Computed values

compound, space group, theory, result
orthorhombic NaAuNpTe₃, "Cmcm, orthorhombic", r2SCAN+rVV10, largest sphere-integrated spin magnetic moment 3.39 μB; energy of the lowest competing magnetic order relative to the lowest altermagnetic order -11 meV per magnetic atom
orthorhombic La₂FeC₄, "Ibam, orthorhombic", r²SCAN, largest sphere-integrated spin magnetic moment 1.99 μB
TlScVCl6, P-31c, r2SCAN+U+rVV10, largest sphere-integrated spin magnetic moment 2.48 μB
ScWMn4, F-43m, r²SCAN, largest sphere-integrated spin magnetic moment 3.05 μB; energy of the lowest competing magnetic order relative to the lowest altermagnetic order -26 meV per magnetic atom
K2LiNp2S6, C2/m, r2SCAN+rVV10, largest sphere-integrated spin magnetic moment 2.64 μB
monoclinic Sc₂Mn₃Si, "C2, monoclinic", r²SCAN, largest sphere-integrated spin magnetic moment 3.38 μB
triclinic K₅Co₂O₄, "P-1, triclinic", r²SCAN, largest sphere-integrated spin magnetic moment 2.13 μB
orthorhombic CsYMnS₃, "Cmcm, orthorhombic", r2SCAN+rVV10, largest sphere-integrated spin magnetic moment 4.00 μB
GdI2Cl, C2/m, r2SCAN+rVV10, largest sphere-integrated spin magnetic moment 6.95 μB
tetragonal Ac₂CuAlO₆, "P4/mmm, tetragonal", r²SCAN, largest sphere-integrated spin magnetic moment 0.78 μB
orthorhombic CoICl, "Pna2₁, orthorhombic", r2SCAN+U+rVV10, largest sphere-integrated spin magnetic moment 2.54 μB; mean spin-splitting energy over the uppermost 1 eV of the occupied bands 0.036 eV; mean spin-splitting energy over the first 1 eV of the unoccupied bands 0.005 eV; energy of the lowest competing magnetic order relative to the lowest altermagnetic order 5.5 meV per magnetic atom
CuHgPu2O8, P2/m, r2SCAN+U, largest sphere-integrated spin magnetic moment 1.85 μB